DFT results

We ran scalar-relativistic CCSD(T) on the isolated neutral Pd–Cs diatomic system (lowest-energy electronic solution found, head-on encounter, energy as ECM) (remark: not checked against measurements; less sure, as one determinant describes the pair poorly) and found that its distance of closest approach (at 1000 eV) is 0.727 Å.

When V(NMe2)4 adsorbed on α-cristobalite SiO2(101) with 4.9 single silanols per nm² (coverage 0.61 per nm², intact) is calculated with HSE06-D3//r2SCAN+rVV10 (remark: the same calculation in r2SCAN+rVV10 missed its lab check; at best metastable, as a reacted form is lower in r2SCAN+rVV10), the adsorption energy (negative if bound) is -0.99 eV.

We ran scalar-relativistic r2SCAN on the isolated neutral F–Xe diatomic system (lowest electronic state found, unrestricted calculation) and found that its expectation value of S² (1.8 Å apart) is 0.75, its expectation value of S² (2 Å apart) is 0.75 and its expectation value of S² (2.2 Å apart) is 0.75.

When rock salt Al0.75Sc0.25N with Si on 6.25% of the cation sites and compensating vacancies on 2.08% of the cation sites (stress-free, one quasi-random Al32Sc12Si3N48 cell) is calculated with HSE06 on r2SCAN+rVV10 geometries (remark: the same calculation in r2SCAN+rVV10 missed its lab check), the energy relative to the wurtzite phase is 185.7 meV per formula unit.

When H₃PO₄-induced splitting of InCl₂(H₂O)-NH₂ (InN model cluster) at its In–N bond under aqueous conditions (3 additional explicit water molecules, 1 M etchant, pathway in which the metal first binds the incoming group) is calculated with B3LYP-D4/C-PCM (remark: this method missed its lab check; the metal has fewer neighbors than in many solids, so may react far more easily than its film; the metal may hold too few waters; ωB97M-V's barriers on metals are below measured ones), the Gibbs energy rise at 25 °C (between the two points that set ωB97M-V's barrier) is 64.0 kJ/mol.

When fcc iridium(111) electrodes sandwiching roughly 10 Å of melt-quenched Ta₂N (lowest-energy of 3 small cells, bottom to top, close-packed rows parallel, twin-related leads) is calculated with r²SCAN (remark: a learned potential made the glass), the mean Bader charge of the interlayer's Ta atoms is 1.13 e and the mean Bader charge of the interlayer's N atoms is -1.71 e.

We ran r2SCAN on r2SCAN+rVV10 geometries on intact adsorbed CF2 on clean NiAl(110) slab (adsorbate coverage of 1.08 per nm²) (remark: at best metastable, as a reacted form is lower) and found that its work function with the adsorbate is 4.75 eV.

When a chlorine atom occupying an oxygen lattice site in B-tantalum(V) oxide (4e site, 2-fold Ta coordination, ⟨d⟩ = 1.91 Å) is calculated with HSE06, the distance from the Cl atom to its nearest neighbour, Ta (charge +1) is 2.44 Å, the displacement of the Cl atom from the lattice site (charge +1) is 0.52 Å, the distance from the Cl atom to its nearest neighbour, Ta (charge 0) is 2.40 Å and the displacement of the Cl atom from the lattice site (charge 0) is 0.57 Å.

We ran r2SCAN ΔSCF on r2SCAN+rVV10 geometries on a C atom (bonded to H, 2 C and Zr; one of 5 alike) of intact adsorbed ZrCp(NMe2)3 on bare Mo(110) (coverage 0.89 per nm²) (remark: not checked against measurements) and found that its initial-state part of the C 1s shift (relative to C bonded to H, 2 C and Zr in gaseous ZrCp(NMe2)3, after adding the adsorbate-free surface's work function) is 1.67 eV.

When one H2 molecule in hydrogenated amorphous SiCN with 21 atomic percent hydrogen (simulated as Si₄₆N₃₂C₂₆H₂₈) (solute at rest in its lowest-energy site in one amorphous cell, centred 2.16 Å from the nearest atom of the solute-free host, minimum solute–host separation r(H–H) = 2.15 Å) is calculated with r2SCAN+rVV10 (remark: the glass is a bond-switching model; for the intact gas, which may also react with the glass), the harmonic wavenumber of the guest with the glass held still (highest mode) is 4270 cm-1, the harmonic wavenumber of the guest with the glass held still (2nd highest mode) is 500 cm-1, the harmonic wavenumber of the guest with the glass held still (3rd highest mode) is 350 cm-1, the harmonic wavenumber of the guest with the glass held still (4th highest mode) is 290 cm-1 and the harmonic wavenumber of the guest with the glass held still (5th highest mode) is 140 cm-1.

When an yttrium-site vacancy in intermetallic Al₃Y [P6₃/mmc, No. 194] is calculated with PBEsol + transition-state theory with r2SCAN vibrations (remark: the same calculation in r2SCAN missed its lab check on diffusion in compounds; a lower path may exist; an unusually large prefactor, for which the harmonic approximation is untested), the log10 of the defect's own diffusion coefficient in cm²/s at 300 °C (in the basal plane) is -28.2.

When a supported Rh_3 cluster on 1L SnS₂ (1T polytype) (most stable flat-lying geometry) is calculated with r2SCAN+rVV10 (remark: the flat form isn't level), the shortest Rh-Rh distance within the cluster is 2.63 Å, the shortest distance to a surface S atom is 2.16 Å, the net Bader charge on the cluster is 0.55 e, the net Hirshfeld spin moment on the cluster is 0.9 μB and the adhesion energy against the free cluster frozen in this shape (positive if bound) is 8.72 eV.